DFT results

Calculations on O vacancy near the amorphous Al2O3/amorphous SiO2 interface (2.6 Å from interface 1 in a-Al2O3, coordinated by 3 Al) with HSE06 (remark: one site in one model; this method missed its lab check; includes rebonding) yield a vertical level above valence band of amorphous Al2O3 (charge +1 to 0) of 5.51 eV, a relaxation energy after the vertical transition (charge +1 to 0) of 1.63 eV, a vertical level above valence band of amorphous Al2O3 (charge 0 to +1) of 1.30 eV, a relaxation energy after the vertical transition (charge 0 to +1) of 2.58 eV and a mass-weighted displacement ΔQ between the charge states (+1/0) of 8.3 amu^½ Å.